r²SCAN+SOC predicts that a (010)-oriented monoclinic Y6P5As surface [C2/m, no. 12] (6.0 Å film) has an electron work function of 3.80 eV.